Computed values

According to Boltzmann equation in r²SCAN+U, Fe4SrBaO8 (space group No. 162) (remark: without scattering by spins) has a ratio of the lattice thermal conductivity in r2SCAN+U at 300 K in the best direction to that in the worst of 1.17, a lattice thermal conductivity in r2SCAN+U at 300 K in the worst direction of 1.43 W/(m K) and a mean lattice thermal conductivity at 300 K by the Boltzmann equation in r2SCAN+U of 1.60 W/(m K).

At the Boltzmann equation in r²SCAN+U level, Al2V2O7 (space group C2/c) (remark: without scattering by spins) shows a ratio of the lattice thermal conductivity in r2SCAN+U at 300 K in the best direction to that in the worst of 1.15, a lattice thermal conductivity in r2SCAN+U at 300 K in the worst direction of 4.37 W/(m K) and a mean lattice thermal conductivity at 300 K by the Boltzmann equation in r2SCAN+U of 4.79 W/(m K).

According to Boltzmann equation in r²SCAN+U, Cs2LiMnO4 (space group Cmc21) (remark: without scattering by spins) has a ratio of the lattice thermal conductivity in r2SCAN+U at 300 K in the best direction to that in the worst of 2.04, a lattice thermal conductivity in r2SCAN+U at 300 K in the worst direction of 0.71 W/(m K) and a mean lattice thermal conductivity at 300 K by the Boltzmann equation in r2SCAN+U of 1.05 W/(m K).

According to Boltzmann equation in r²SCAN+U, inverse trirutile WCr2O6 (space group No. 136) (remark: without scattering by spins) has a ratio of the lattice thermal conductivity in r2SCAN+U at 300 K in the best direction to that in the worst of 1.09, a lattice thermal conductivity in r2SCAN+U at 300 K in the worst direction of 25.87 W/(m K) and a mean lattice thermal conductivity at 300 K by the Boltzmann equation in r2SCAN+U of 26.63 W/(m K).

According to Boltzmann equation in r²SCAN+U, ScCrAsO6 (space group Cc) (remark: without scattering by spins) has a ratio of the lattice thermal conductivity in r2SCAN+U at 300 K in the best direction to that in the worst of 1.55, a lattice thermal conductivity in r2SCAN+U at 300 K in the worst direction of 7.97 W/(m K) and a mean lattice thermal conductivity at 300 K by the Boltzmann equation in r2SCAN+U of 10.75 W/(m K).

At the Boltzmann equation in r²SCAN+U level, ferberite (ferrous tungstate) (remark: without scattering by spins) shows a ratio of the lattice thermal conductivity in r2SCAN+U at 300 K in the best direction to that in the worst of 2.1, a lattice thermal conductivity in r2SCAN+U at 300 K in the worst direction of 3.58 W/(m K) and a mean lattice thermal conductivity at 300 K by the Boltzmann equation in r2SCAN+U of 5.25 W/(m K).

At the Boltzmann equation in r²SCAN+U level, schafarzikite-type NiSb2O4 (remark: without scattering by spins) shows a ratio of the lattice thermal conductivity in r2SCAN+U at 300 K in the best direction to that in the worst of 1.43, a lattice thermal conductivity in r2SCAN+U at 300 K in the worst direction of 2.87 W/(m K) and a mean lattice thermal conductivity at 300 K by the Boltzmann equation in r2SCAN+U of 3.29 W/(m K).

At the Boltzmann equation in r²SCAN+U level, manganic fluoride (space group No. 15) (remark: without scattering by spins) shows a ratio of the lattice thermal conductivity in r2SCAN+U at 300 K in the best direction to that in the worst of 1.7, a lattice thermal conductivity in r2SCAN+U at 300 K in the worst direction of 3.27 W/(m K) and a mean lattice thermal conductivity at 300 K by the Boltzmann equation in r2SCAN+U of 4.46 W/(m K).

At the Boltzmann equation in r²SCAN+U level, hausmannite (manganomanganic oxide) (remark: without scattering by spins) shows a ratio of the lattice thermal conductivity in r2SCAN+U at 300 K in the best direction to that in the worst of 1.86, a lattice thermal conductivity in r2SCAN+U at 300 K in the worst direction of 8.44 W/(m K) and a mean lattice thermal conductivity at 300 K by the Boltzmann equation in r2SCAN+U of 13.27 W/(m K). In the lab, it shows a thermal conductivity of 7.23 W/(m K) (ceramic, 310.9 K, bulk density 4.21 g/cm3).

At the Boltzmann equation in r²SCAN+U level, WSi2O6 (space group C2/c) (remark: without scattering by spins) shows a ratio of the lattice thermal conductivity in r2SCAN+U at 300 K in the best direction to that in the worst of 1.83, a lattice thermal conductivity in r2SCAN+U at 300 K in the worst direction of 4.22 W/(m K) and a mean lattice thermal conductivity at 300 K by the Boltzmann equation in r2SCAN+U of 5.69 W/(m K).

According to Boltzmann equation in r²SCAN+U, Ba2CaCoCr2F14 (space group C2/c) (remark: without scattering by spins) has a ratio of the lattice thermal conductivity in r2SCAN+U at 300 K in the best direction to that in the worst of 1.41, a lattice thermal conductivity in r2SCAN+U at 300 K in the worst direction of 1.08 W/(m K) and a mean lattice thermal conductivity at 300 K by the Boltzmann equation in r2SCAN+U of 1.28 W/(m K).

According to Boltzmann equation in r²SCAN+U, V4MgO10 (space group No. 2) (remark: without scattering by spins) has a ratio of the lattice thermal conductivity in r2SCAN+U at 300 K in the best direction to that in the worst of 1.52, a lattice thermal conductivity in r2SCAN+U at 300 K in the worst direction of 6.98 W/(m K) and a mean lattice thermal conductivity at 300 K by the Boltzmann equation in r2SCAN+U of 9.01 W/(m K).

At the Boltzmann equation in r²SCAN+U level, TiLuO3 perovskite (remark: without scattering by spins) shows a ratio of the lattice thermal conductivity in r2SCAN+U at 300 K in the best direction to that in the worst of 1.24, a lattice thermal conductivity in r2SCAN+U at 300 K in the worst direction of 4.09 W/(m K) and a mean lattice thermal conductivity at 300 K by the Boltzmann equation in r2SCAN+U of 4.49 W/(m K).

According to Boltzmann equation in r²SCAN+U, Cu11V6O26 (space group P-1) (remark: without scattering by spins) has a ratio of the lattice thermal conductivity in r2SCAN+U at 300 K in the best direction to that in the worst of 1.7, a lattice thermal conductivity in r2SCAN+U at 300 K in the worst direction of 1.45 W/(m K) and a mean lattice thermal conductivity at 300 K by the Boltzmann equation in r2SCAN+U of 1.97 W/(m K).

At the Boltzmann equation in r²SCAN+U level, CuZn2V2O8 (space group P-1) (remark: without scattering by spins) shows a ratio of the lattice thermal conductivity in r2SCAN+U at 300 K in the best direction to that in the worst of 1.93, a lattice thermal conductivity in r2SCAN+U at 300 K in the worst direction of 3.88 W/(m K) and a mean lattice thermal conductivity at 300 K by the Boltzmann equation in r2SCAN+U of 5.78 W/(m K).

At the Boltzmann equation in r²SCAN+U level, MgMn4O8 (space group P-1) (remark: without scattering by spins) shows a ratio of the lattice thermal conductivity in r2SCAN+U at 300 K in the best direction to that in the worst of 3.11, a lattice thermal conductivity in r2SCAN+U at 300 K in the worst direction of 5.30 W/(m K) and a mean lattice thermal conductivity at 300 K by the Boltzmann equation in r2SCAN+U of 11.52 W/(m K).

At the Boltzmann equation in r²SCAN+U level, MnCo3Na3O8 (space group No. 166) (remark: without scattering by spins) shows a ratio of the lattice thermal conductivity in r2SCAN+U at 300 K in the best direction to that in the worst of 3.63, a lattice thermal conductivity in r2SCAN+U at 300 K in the worst direction of 5.64 W/(m K) and a mean lattice thermal conductivity at 300 K by the Boltzmann equation in r2SCAN+U of 15.53 W/(m K).

At the Boltzmann equation in r²SCAN+U level, PtCu2Y2SrBa2O10 (space group No. 12) (remark: without scattering by spins) shows a ratio of the lattice thermal conductivity in r2SCAN+U at 300 K in the best direction to that in the worst of 1.53, a lattice thermal conductivity in r2SCAN+U at 300 K in the worst direction of 2.93 W/(m K) and a mean lattice thermal conductivity at 300 K by the Boltzmann equation in r2SCAN+U of 3.87 W/(m K).

According to Boltzmann equation in r²SCAN+U, V2CoMgBa2F14 (space group No. 15) (remark: without scattering by spins) has a ratio of the lattice thermal conductivity in r2SCAN+U at 300 K in the best direction to that in the worst of 1.61, a lattice thermal conductivity in r2SCAN+U at 300 K in the worst direction of 0.78 W/(m K) and a mean lattice thermal conductivity at 300 K by the Boltzmann equation in r2SCAN+U of 1.07 W/(m K).

According to Boltzmann equation in r²SCAN+U, wolframite nickel tungsten oxide (remark: without scattering by spins) has a ratio of the lattice thermal conductivity in r2SCAN+U at 300 K in the best direction to that in the worst of 1.79, a lattice thermal conductivity in r2SCAN+U at 300 K in the worst direction of 6.89 W/(m K) and a mean lattice thermal conductivity at 300 K by the Boltzmann equation in r2SCAN+U of 9.22 W/(m K).

At the Boltzmann equation in r²SCAN+U level, NiAsO3 (space group No. 1) (remark: without scattering by spins) shows a ratio of the lattice thermal conductivity in r2SCAN+U at 300 K in the best direction to that in the worst of 2.26, a lattice thermal conductivity in r2SCAN+U at 300 K in the worst direction of 4.02 W/(m K) and a mean lattice thermal conductivity at 300 K by the Boltzmann equation in r2SCAN+U of 6.56 W/(m K).

At the Boltzmann equation in r²SCAN+U level, chromium antimonate (space group No. 109) (remark: without scattering by spins) shows a ratio of the lattice thermal conductivity in r2SCAN+U at 300 K in the best direction to that in the worst of 1.26, a lattice thermal conductivity in r2SCAN+U at 300 K in the worst direction of 36.57 W/(m K) and a mean lattice thermal conductivity at 300 K by the Boltzmann equation in r2SCAN+U of 39.79 W/(m K).

At the Boltzmann equation in r²SCAN+U level, Ba2Cu7(AsO4)6 (space group P-1) (remark: without scattering by spins) shows a ratio of the lattice thermal conductivity in r2SCAN+U at 300 K in the best direction to that in the worst of 1.46, a lattice thermal conductivity in r2SCAN+U at 300 K in the worst direction of 1.57 W/(m K) and a mean lattice thermal conductivity at 300 K by the Boltzmann equation in r2SCAN+U of 1.96 W/(m K).

At the Boltzmann equation in r²SCAN+U level, V2Ti3O9 (space group No. 15) (remark: without scattering by spins) shows a ratio of the lattice thermal conductivity in r2SCAN+U at 300 K in the best direction to that in the worst of 1.09, a lattice thermal conductivity in r2SCAN+U at 300 K in the worst direction of 6.36 W/(m K) and a mean lattice thermal conductivity at 300 K by the Boltzmann equation in r2SCAN+U of 6.57 W/(m K).

According to Boltzmann equation in r²SCAN+U, V3TiO8 (space group No. 1) (remark: without scattering by spins) has a ratio of the lattice thermal conductivity in r2SCAN+U at 300 K in the best direction to that in the worst of 1.31, a lattice thermal conductivity in r2SCAN+U at 300 K in the worst direction of 6.25 W/(m K) and a mean lattice thermal conductivity at 300 K by the Boltzmann equation in r2SCAN+U of 7.06 W/(m K).

At the Boltzmann equation in r²SCAN+U level, copper metagermanate (space group No. 148) (remark: without scattering by spins) shows a ratio of the lattice thermal conductivity in r2SCAN+U at 300 K in the best direction to that in the worst of 1.25, a lattice thermal conductivity in r2SCAN+U at 300 K in the worst direction of 3.04 W/(m K) and a mean lattice thermal conductivity at 300 K by the Boltzmann equation in r2SCAN+U of 3.30 W/(m K).